- Mo₂Te₃S [#156]: r2SCAN+rVV10 field gradient Vzz (S) -5.09 ×10²¹ V/m², field gradient's asymmetry (S) 0.00, quadrupole coupling size (S) 8.55 MHz, highest NQR line (S) 4.27 MHz
- Zr₃CoNi [#12]: r2SCAN meta-GGA field gradient Vzz (Co) -3.57 ×10²¹ V/m², field gradient's asymmetry (Co) 0.49, quadrupole coupling size (Co) 36.3 MHz, highest NQR line (Co) 7.58 MHz, field gradient Vzz (Ni) -2.17 ×10²¹ V/m², field gradient's asymmetry (Ni) 0.11
- SrLaIr₂Ge₄ [#38]: r2SCAN meta-GGA field gradient Vzz (Sr) 2.08 ×10²¹ V/m², field gradient's asymmetry (Sr) 0.02, quadrupole coupling size (Sr) 15.3 MHz, highest NQR line (Sr) 2.56 MHz, field gradient Vzz (La) 3.31 ×10²¹ V/m², field gradient's asymmetry (La) 0.13
- HoPdGa2 [Cmcm]: r2SCAN meta-GGA field gradient Vzz (Pd) -4.03 ×10²¹ V/m², field gradient's asymmetry (Pd) 0.88, quadrupole coupling size (Pd) 64.2 MHz, highest NQR line (Pd) 17.3 MHz, field gradient Vzz (Ga) 3.80 ×10²¹ V/m², field gradient's asymmetry (Ga) 0.26
- Ca₈As₅P [#82]: r2SCAN+rVV10 field gradient Vzz (P) 2.09 ×10²¹ V/m², field gradient's asymmetry (P) 0.00
- Pr₂WC₂ [#136]: r2SCAN meta-GGA field gradient Vzz (W) -20.8 ×10²¹ V/m², field gradient's asymmetry (W) 0.46
- FrRb2HgF6 [P21/c]: r2SCAN meta-GGA field gradient Vzz (Fr) -17.6 ×10²¹ V/m², field gradient's asymmetry (Fr) 0.70, field gradient Vzz (Rb) 5.08 ×10²¹ V/m², field gradient's asymmetry (Rb) 0.53, quadrupole coupling size (Rb) 16.4 MHz, highest NQR line (Rb) 8.58 MHz
- CsRbNaBi [#164]: r2SCAN+rVV10 field gradient Vzz (Cs) -2.34 ×10²¹ V/m², field gradient's asymmetry (Cs) 0.00, quadrupole coupling size (Cs) 0.194 MHz, highest NQR line (Cs) 0.042 MHz, field gradient Vzz (Rb) -1.23 ×10²¹ V/m², field gradient's asymmetry (Rb) 0.00
- BaTmFe₄O₇ [#4]: r2SCAN+U field gradient Vzz (Ba) -7.55 ×10²¹ V/m², field gradient's asymmetry (Ba) 0.37, quadrupole coupling size (Ba) 43.1 MHz, highest NQR line (Ba) 22.0 MHz
- ZrFeRh4Zn2 [P4/mmm]: r2SCAN meta-GGA field gradient Vzz (Rh) -2.46 ×10²¹ V/m², field gradient's asymmetry (Rh) 0.14
- IrPS [#198]: r2SCAN meta-GGA field gradient Vzz (P) 10.5 ×10²¹ V/m², field gradient's asymmetry (P) 0.00, field gradient Vzz (S) 6.63 ×10²¹ V/m², field gradient's asymmetry (S) 0.00, quadrupole coupling size (S) 11.1 MHz, highest NQR line (S) 5.56 MHz
- Mg₂Ni₂RhO₆ [#12]: r2SCAN+U field gradient Vzz (Mg) -0.19 ×10²¹ V/m², field gradient's asymmetry (Mg) 0.24, quadrupole coupling size (Mg) 0.915 MHz, highest NQR line (Mg) 0.271 MHz, field gradient Vzz (Ni) 4.98 ×10²¹ V/m², field gradient's asymmetry (Ni) 0.01
- La₈NiCu₂ [#12]: r2SCAN meta-GGA field gradient Vzz (Ni) 1.93 ×10²¹ V/m², field gradient's asymmetry (Ni) 0.87, quadrupole coupling size (Ni) 7.55 MHz, highest NQR line (Ni) 4.23 MHz, field gradient Vzz (Cu) -2.40 ×10²¹ V/m², field gradient's asymmetry (Cu) 0.38
- Rb₃In₂Bi₃ [#63]: r2SCAN+rVV10 field gradient Vzz (In) 2.98 ×10²¹ V/m², field gradient's asymmetry (In) 0.05, quadrupole coupling size (In) 55.7 MHz, highest NQR line (In) 9.28 MHz
- RhGa₆ [#15]: r2SCAN meta-GGA field gradient Vzz (Rh) -2.14 ×10²¹ V/m², field gradient's asymmetry (Rh) 0.79
- Ca₂(SO₄)(OH)₂ [#15]: r2SCAN meta-GGA field gradient Vzz (Ca) -3.88 ×10²¹ V/m², field gradient's asymmetry (Ca) 0.41, quadrupole coupling size (Ca) 3.83 MHz, highest NQR line (Ca) 0.806 MHz, field gradient Vzz (H) 4.27 ×10²¹ V/m², field gradient's asymmetry (H) 0.02
- Ba2PdSi [Amm2]: r2SCAN meta-GGA field gradient Vzz (Pd) -16.8 ×10²¹ V/m², field gradient's asymmetry (Pd) 0.05, quadrupole coupling size (Pd) 267 MHz, highest NQR line (Pd) 80.2 MHz, field gradient Vzz (Si) -1.65 ×10²¹ V/m², field gradient's asymmetry (Si) 0.42
- Y₄Au₃Ga [#25]: r2SCAN meta-GGA field gradient Vzz (Ga) 5.49 ×10²¹ V/m², field gradient's asymmetry (Ga) 0.20, quadrupole coupling size (Ga) 22.7 MHz, highest NQR line (Ga) 11.4 MHz
- Rb₃Cu₂Cl₇ [#68]: r2SCAN+U+rVV10 field gradient Vzz (Cu) -12.1 ×10²¹ V/m², field gradient's asymmetry (Cu) 0.02, quadrupole coupling size (Cu) 64.1 MHz, highest NQR line (Cu) 32.1 MHz
- Ca₂ScO₃ [#71]: r2SCAN meta-GGA field gradient Vzz (Ca) 1.12 ×10²¹ V/m², field gradient's asymmetry (Ca) 0.66, quadrupole coupling size (Ca) 1.10 MHz, highest NQR line (Ca) 0.225 MHz, field gradient Vzz (Sc) 2.72 ×10²¹ V/m², field gradient's asymmetry (Sc) 0.33
- LiSr₂Ge₃ [#70]: r2SCAN meta-GGA field gradient Vzz (Li) 0.21 ×10²¹ V/m², field gradient's asymmetry (Li) 0.05, quadrupole coupling size (Li) 0.201 MHz, highest NQR line (Li) 0.101 MHz
- Ca₂Pt₃CuAs₄ [#115]: r2SCAN meta-GGA field gradient Vzz (Ca) 0.53 ×10²¹ V/m², field gradient's asymmetry (Ca) 0.81, quadrupole coupling size (Ca) 0.522 MHz, highest NQR line (Ca) 0.104 MHz, field gradient Vzz (Cu) -0.07 ×10²¹ V/m², field gradient's asymmetry (Cu) 0.00
- TiCu₂P₂ [#194]: r2SCAN meta-GGA field gradient Vzz (Ti) -1.67 ×10²¹ V/m², field gradient's asymmetry (Ti) 0.00, quadrupole coupling size (Ti) 9.95 MHz, highest NQR line (Ti) 2.13 MHz, field gradient Vzz (Cu) 0.45 ×10²¹ V/m², field gradient's asymmetry (Cu) 0.00
- Sr₂CePaO₆ [#14]: r2SCAN meta-GGA field gradient Vzz (Sr) -6.19 ×10²¹ V/m², field gradient's asymmetry (Sr) 0.55, quadrupole coupling size (Sr) 45.7 MHz, highest NQR line (Sr) 7.42 MHz
- Sr₄Cu₃Mn₂O₄S₄ [#72]: r2SCAN meta-GGA field gradient Vzz (Sr) 0.92 ×10²¹ V/m², field gradient's asymmetry (Sr) 0.81, quadrupole coupling size (Sr) 6.77 MHz, highest NQR line (Sr) 1.07 MHz, field gradient Vzz (Mn) 8.68 ×10²¹ V/m², field gradient's asymmetry (Mn) 0.17
- AgMgF6 [P-31c]: r2SCAN meta-GGA field gradient Vzz (Ag) -19.3 ×10²¹ V/m², field gradient's asymmetry (Ag) 0.12, field gradient Vzz (Mg) -1.73 ×10²¹ V/m², field gradient's asymmetry (Mg) 0.13, quadrupole coupling size (Mg) 8.32 MHz, highest NQR line (Mg) 2.49 MHz
- Ta₅Ga [#65]: r2SCAN meta-GGA field gradient Vzz (Ga) 0.99 ×10²¹ V/m², field gradient's asymmetry (Ga) 0.30, quadrupole coupling size (Ga) 4.10 MHz, highest NQR line (Ga) 2.08 MHz
- KNi₄(PO₄)₃ [#58]: r2SCAN+U field gradient Vzz (K) 2.60 ×10²¹ V/m², field gradient's asymmetry (K) 0.63, quadrupole coupling size (K) 3.80 MHz, highest NQR line (K) 2.02 MHz
- Sc₂Ni₂Sn₃ [#63]: r2SCAN meta-GGA field gradient Vzz (Ni) -1.58 ×10²¹ V/m², field gradient's asymmetry (Ni) 0.73, quadrupole coupling size (Ni) 6.20 MHz, highest NQR line (Ni) 3.37 MHz
- La₆RuIr₂ [#14]: r2SCAN meta-GGA field gradient Vzz (Ru) -3.80 ×10²¹ V/m², field gradient's asymmetry (Ru) 0.35, quadrupole coupling size (Ru) 42.3 MHz, highest NQR line (Ru) 12.4 MHz
- BaSrAu [#12]: r2SCAN+rVV10 field gradient Vzz (Ba) 1.00 ×10²¹ V/m², field gradient's asymmetry (Ba) 0.84, quadrupole coupling size (Ba) 5.68 MHz, highest NQR line (Ba) 3.16 MHz, field gradient Vzz (Sr) 0.60 ×10²¹ V/m², field gradient's asymmetry (Sr) 0.54
- Hf₄GaP [#124]: r2SCAN meta-GGA field gradient Vzz (Hf) 7.48 ×10²¹ V/m², field gradient's asymmetry (Hf) 0.06, quadrupole coupling size (Hf) 610 MHz, highest NQR line (Hf) 131 MHz, field gradient Vzz (Ga) 6.27 ×10²¹ V/m², field gradient's asymmetry (Ga) 0.00